Simulation summary

CsRbNa$_{2}$Ti$_{2}$O$_{6}$ (space group Amm2), uniaxial strain ∥ [100]: +3.6%, transverse dimensions constant
functional: r2SCAN+D3(BJ)
energy relative to the unstrained structure: 13.40 meV atom⁻¹
applied uniaxial stress (σ > 0 for tension): 7.684 GPa

Mg$_{2}$Cd$_{5}$STe$_{6}$ (space group R3m), -1.2% isotropic strain within the (0001) plane
functional: PBEsol
energy relative to the unstrained structure: 2.084 meV atom⁻¹
mean in-plane normal stress in the tension-positive convention: -0.866 GPa

Mg$_{5}$ZnO$_{6}$ (space group R32), -1% isotropic strain within the (0001) plane
functional: r2SCAN
energy relative to the unstrained structure: 2.054 meV atom⁻¹
mean in-plane normal stress in the tension-positive convention: -2.914 GPa

ZrO2 (space group Pca21), +1% biaxial strain in the (010) plane
functional: r2SCAN
energy relative to the unstrained structure: 2.603 meV atom⁻¹
mean in-plane normal stress in the tension-positive convention: 3.601 GPa